{"compound": "K₂SeO₄ (potassium selenate)", "space_group": "No. 70", "method": "r2SCAN shifted to the HSE06 gap", "index of refraction along a at a wavelength of 589 nm": 1.57, "refractive index n along [010] at λ = 589 nm": 1.58, "refractive index at 589 nm for light polarized along c": 1.56, "experiment": "K2SeO4 (Pnma): refractive index = 1.539 (at 589 nm, middle principal value)"}
{"compound": "PmAsO4", "space_group": "I41/amd", "method": "r2SCAN shifted to the HSE06 gap", "refractive index at 589 nm (E ⊥ c)": 1.78, "refractive index at 589 nm for light polarized along c": 1.87}
{"compound": "Y₂NiCoO₆", "space_group": "No. 14", "method": "r2SCAN+U shifted to the HSE06 gap", "refractive index along c* at a wavelength of 589 nm": 3.76, "index of refraction along a at a wavelength of 589 nm": 4.09, "refractive index n along [010] at λ = 589 nm": 4.62}
{"compound": "C₂₆H₃₂N₁₀NiS₂", "space_group": "No. 2", "method": "r2SCAN+rVV10 shifted to the HSE06 gap", "RI at 589 nm (vibration direction 22° from a)": 1.64, "principal refractive index at 589 nm (axis inclined 62° to c)": 1.72, "refractive index n at 32° from [010] (λ = 589 nm)": 1.82}
{"compound": "La₄Co₃MnO₁₂", "space_group": "No. 2", "method": "r2SCAN+U shifted to the HSE06 gap", "refractive index n at 30° from [010] (λ = 589 nm)": 2.09, "principal refractive index at 589 nm (axis inclined 33° to c)": 2.25, "RI at 589 nm (vibration direction 35° from a)": 2.27}
{"compound": "ScPaSe₄", "space_group": "No. 12", "method": "r2SCAN+rVV10 shifted to the HSE06 gap", "refractive index n for 589 nm light polarised nearly normal to the b–c plane": 2.64, "refractive index n along [010] at λ = 589 nm": 3.16, "principal refractive index at 589 nm (axis inclined 3° to c)": 3.27}
{"compound": "ScTi2O5", "space_group": "Cc", "method": "r2SCAN+U shifted to the HSE06 gap", "principal refractive index at 589 nm (axis inclined 15° to c)": 1.83, "refractive index n along [010] at λ = 589 nm": 2.27, "RI at 589 nm (vibration direction 36° from a)": 2.82}
{"compound": "Cs₂KAt₃", "space_group": "No. 164", "method": "r2SCAN shifted to the HSE06 gap + spin-orbit coupling", "refractive index at 589 nm (E ⊥ c)": 1.89, "refractive index at 589 nm for light polarized along c": 1.90}